DFT results

GGA-PBEsol predicts that AlGeO₃ (P3̄1m) has a computed band gap of 3.27 eV.
r²SCAN predicts that the (001) face of La₁₂Y₁₁AlO₂₄(O₂)₁₂ (Cm) has a γ_surf of 0.75 J/m².
r²SCAN+rVV10 predicts that LiBa₂Cu (P6₃/mmc) has a net magnetic moment μ of 0.00 Bohr magnetons per atom.
r²SCAN gives the (022̄1) face of Hf₂AuAl₃ (R3̄m) a work function Φ of 4.12 eV.
r²SCAN predicts that tetragonal ZrOS (P4/nmm) has a net magnetic moment μ of 0.00 Bohr magnetons per atom.
r²SCAN+rVV10 predicts that the (110) face of Ga₂SnTe (I4̄2d) has a VBM depth below vacuum of 4.64 eV.
r²SCAN+D4 predicts that CdSiAsP (I212121) has a G of 38 GPa and a Young's modulus E of 99 GPa.
r²SCAN predicts that Ga₂GeSe (I4̄2d) (remark: no self-trapped carrier was found) has a self-trapping energy of the hole polaron of 0.00 eV.